Computed values

1. unsupported 3-cation-layer (001) slab cleaved from ferroelectric o-ZrO2 (Pca21), polar c axis, 27 Å² surface cell with 2 H2O adsorbed per face and 1 H⁺ moved from the P+ face to the P− face: r2SCAN+rVV10 (remark: not checked against measurements) eff. coordination no., cation layer 1 from the positive-polarization side 6.8, eff. coordination no., cation layer 2 from the positive-polarization side 6.7, eff. coordination no., cation layer 3 from the positive-polarization side 6.7
2. free-standing (001) slab of antipolar orthorhombic (Pbca) HfO2 with 6 cation layers, Miller indices based on a 10.0 × 5.2 × 5.0 Å unit cell, relaxed in-plane lattice constants, areas taken before relaxation, unpassivated: r2SCAN+rVV10 (remark: not checked against measurements) effective CN in cation plane 1, numbered from the surface inward and averaged over both faces 5.5, effective CN in cation plane 2, numbered from the surface inward and averaged over both faces 6.7, effective CN in cation plane 3, numbered from the surface inward and averaged over both faces 6.8
3. unsupported 12-cation-layer (011) slab cleaved from ferroelectric o-Hf0.5Zr0.5O2 (Pca21), polar c axis, layer-by-layer Hf/Zr ordering, coverage of 3 H2O on each face with 1 H⁺ relocated from the positive to the negative face, both per 37 Å²: r2SCAN+rVV10 (remark: not checked against measurements) eff. coordination no., cation layer 1 from the positive-polarization side 6.4, eff. coordination no., cation layer 2 from the positive-polarization side 6.9, eff. coordination no., cation layer 3 from the positive-polarization side 6.8, eff. coordination no., cation layer 4 from the positive-polarization side 6.8, eff. coordination no., cation layer 5 from the positive-polarization side 6.8, eff. coordination no., cation layer 6 from the positive-polarization side 6.8